At the r²SCAN+rVV10 level, the reaction Hf-O + CH3OH → Hf-OCH3 + H-O of one molecule with one Hf-O bond in amorphous HfSiO4 (at one 2 Å bond picked for a low transition state, with the attacked Hf bonded to 6 O, and the leaving O to 1 Si and 1 Hf at an angle of 164° to the bond, with the molecule beside it, before it reacts) (remark: a learned potential made the glass; other bonds change too) shows a distance of the departing oxygen atom from the attacked hafnium atom of 2.01 angstrom, a Hf–O distance (attacked atom to the molecule's O) of 3.56 angstrom, a separation of the migrating hydrogen from the molecule-derived oxygen of 0.99 angstrom and an internuclear distance r from the migrating H to the leaving-group O of 4.10 angstrom.

At the r²SCAN+rVV10 level, the reaction Hf-O + HBr → Hf-Br + H-O of one molecule with one Hf-O bond in Hf₂Si₂O₅N₂ in non-crystalline form (at one 2.02 Å bond picked for a low transition state, with the attacked Hf bonded to 3 O and 2 N, and the leaving O to 1 Si and 1 Hf at an angle of 104° to the bond, in the product) (remark: a learned potential made the glass; the attacked bond doesn't fully break) shows a distance of the departing oxygen atom from the attacked hafnium atom of 2.21 angstrom, a Hf–Br distance (attacked atom to the molecule's Br) of 2.80 angstrom, a separation of the migrating hydrogen from the molecule-derived bromine of 2.19 angstrom and an internuclear distance r from the migrating H to the leaving-group O of 0.99 angstrom.